At the HSE06 level, C substituting for O in Ca3SiO in Imma (1 in 6) (remark: doubtful: it includes the strain energy of another functional's geometry) shows a substitution energy of 8.57 eV.
According to SevenNet-l3i5 (machine-learned potential), a Cd_Al center in Ag-Al compound Ag3Al in C2/m (1/8 substitution) has a substitution energy of -0.02 eV.
At the r²SCAN+rVV10 level, a Ga_Ni center (site 1 of 2) in alpha-MoNiO4 (1/4 substitution) shows a substitution energy of -0.66 eV.
At the AM05 level, an In_Ti center (site 2 of 2) in bismuth titanium oxide (Bi2Ti4O11) in C2/m (1/8 substitution) (remark: doubtful: it includes the strain energy of another functional's geometry) shows a substitution energy of 6.50 eV.
At the SevenNet-0 (machine-learned potential) level, a Se_Br center in Br2INa in P63/mmc (1/16 substitution) shows a substitution energy of 0.78 eV.
At the PBEsol level, an In_Zn center in MnN4PZn2 in Fmm2 (1/8 substitution) shows a substitution energy of 0.82 eV.
At the SevenNet-l3i5+D3(BJ) (machine-learned potential) level, an Al_Ge center in GeLa2MgO6 in R-3 (1/4 substitution) shows a substitution energy of -2.02 eV.
According to PBEsol, an As_P center (next to 3 Al and 1 Ga) in AlGa2PSb2 in P1 (1/6 substitution) has a substitution energy of 0.07 eV.
According to r²SCAN+SOC, a K_Ba center (site 2 of 2) in barium scandium zirconium oxide (Ba3ScZr2O9) in P-3m1 (1/6 substitution) has a substitution energy of 4.85 eV.
According to r²SCAN, an I_Cl center in BaBi4Cl2O6 in I4/mmm (1/4 substitution) (remark: doubtful: it includes the strain energy of another functional's geometry) has a substitution energy of 0.86 eV.
At the r²SCAN level, a Zn_In center in indium cobalt fluoride (InCoF6) in R-3 (1/4 substitution) (remark: doubtful: the run may have ended in a false, metastable or unconverged electronic or spin state) shows a substitution energy of 2.11 eV.
According to r²SCAN+D3(BJ)-ATM, a Cl_O center (4-fold site) in orthorhombic LaO3Ti (1/24 substitution) (remark: doubtful: it includes the strain energy of another functional's geometry) has a substitution energy of 5.19 eV.
At the PBEsol level, a Sn_As center (site 2 of 2) in As3In4Sb in I-42m (1/12 substitution) shows a substitution energy of 1.03 eV.
At the r²SCAN level, a Bi_Se center in Ag2BaGeSe4 in I222 (1/16 substitution) shows a substitution energy of 2.19 eV.
According to r²SCAN, an Y_Nb center in lithium niobium oxide (Li3NbO4) in I-43m (1/4 substitution) has a substitution energy of 5.01 eV.
According to r²SCAN-L, Al substituting for Cu in stannite Cu2ZnGeSe4 in I-42m (1 in 10) (remark: doubtful: it includes the strain energy of another functional's geometry) has a substitution energy of -0.20 eV.
At the LDA level, a Zr_Sc center (site 2 of 3) in scandium gallium nitride (Sc5GaN6) in C2/m (1/15 substitution) (remark: doubtful: it includes the strain energy of another functional's geometry) shows a substitution energy of -0.08 eV.
According to MACE-MPA-0 (machine-learned potential), a S_O center in bismuth gallium oxide (BiGaO3) in R-3 (1/24 substitution) has a substitution energy of 2.31 eV.
At the r²SCAN+rVV10 level, Bi substituting for Sn in Ba3Sn2O7 in I4/mmm (1 in 4) (remark: doubtful: it includes the strain energy of another functional's geometry) shows a substitution energy of 3.03 eV.
According to r²SCAN, Ge substituting for Sn in Rh2In2Sn in P4/mbm (1 in 6) has a substitution energy of 0.17 eV.
At the PBEsol level, Al substituting for Ge in SrAuCuGe2 in I-4m2 (1 in 10) shows a substitution energy of 0.06 eV.
According to vdW-DF-C09, a Hf_Ta center in 2H-Se2Ta in P63/mmc (1/8 substitution) has a substitution energy of -0.94 eV.
According to HSE06, a Mo_Sc center in SbSc2Te in R-3m (1/14 substitution) has a substitution energy of 3.88 eV.
According to r²SCAN+rVV10, a Sb_Pt center in Cl2PtTe in P21/m (1/8 substitution) has a substitution energy of 0.95 eV.